AuCsO (I4/mmm) / r2SCAN+rVV10 / ΔEf -0.95 eV atom⁻¹
Ba4Cu3TeO12 (R-3m) / r²SCAN / volume 13.4 Å3/atom
VI2 (Pnma) / r2SCAN+rVV10 / ΔEf -0.81 eV atom⁻¹ [measured: VI2 (CdI2 type, P-3m1): formation enthalpy = -252 kJ/mol]
SbTeBr (P3m1) / r2SCAN+rVV10 / net magnetization 0.00 μB per atom